First-principles data

## InN (110) surface (space group F-43m, No. 216), 14.1 Å film
DFT-PBEsol results
E_vac − E_VBM: 5.22 eV

## Al₄Ti (001) surface (space group Immm, No. 71), 21.1 Å film
DFT (LDA) results
N(E) within ~0.2 eV of EF: 0.778 states/eV per atom

## schiavinatoite (BNbO₄), (110) surface plane, 8.9 Å film
DFT-PBEsol results
EA: 5.19 eV

## TiHf₂C₃ (space group P-3m1, No. 164)
PET-OMat-S (machine-learned potential) results
minimum optical phonon frequency ω_min at the Γ point (imaginary modes negative): 116.9 cm-1

## TaAgO₃ (11-20) surface (space group R-3c, No. 167), 5.5 Å film
DFT-PBEsol results
E_vac − E_VBM: 5.64 eV

## Ir2P, (111) film, about 10 Å thick, with Co for the outermost Ir
DFT-PBE results
workfunction: 4.22 eV

## GaIn₃P₄ (010) surface (space group Cm, No. 8), 8.2 Å film
r2SCAN+rVV10 results
EA: 3.91 eV

## MoPI (space group P6₃mc, No. 186), two-dimensional (2D) nanosheet, 3 layers
r2SCAN+D3(BJ) results
average distance from each atom to its closest neighbor: 2.556 Å
vertical distance between the top and bottom atoms: 16.12 Å
mean layer spacing: 6.329 Å

## hcp Sc (10-11) surface (space group P6₃/mmc, No. 194), 5.0 Å film
DFT (LDA) results
remark: doubtful: it includes the strain energy of another functional's geometry
surface energy per unit area: 1.26 J/m2

## In₂Sc₃YP₃N₃ (space group C2/m, No. 12)
MACE-MPA-0 (machine-learned potential) results
highest zone-center phonon frequency of the computed cell: 641.0 cm-1

## SrCaMg4 (space group P63mc)
DFT-PBE results
remark: doubtful
N(E) within ~0.4 eV of EF: 0.736 states/eV per atom

## γ-MoC (space group P-6m2, No. 187), neutral interstitial H atom (Hᵢ), 36-atom cell
DFT-PBE results
N(E) within ~0.4 eV of EF: 0.199 states/eV per atom

## RuW (space group R-3m, No. 166)
DFT-PBEsol results
N(E) within ~0.2 eV of EF: 0.930 states/eV per atom
mean magnitude of the group velocity on the Fermi surface: 5.645 10⁵ m/s

## Ga₃P₂As (space group P3m1, No. 156)
vdW-DF-cx results
calculated band gap: 1.04 eV

## AlAu (010) surface (space group P2₁/m, No. 11), 3.5 Å film
DFT-PBE results
workfunction: 4.18 eV

## Pt₂GeSi (010) surface (space group Pmc2₁, No. 26), 6.1 Å film
DFT-PBE results
N(E) within ~0.2 eV of EF: 0.542 states/eV per atom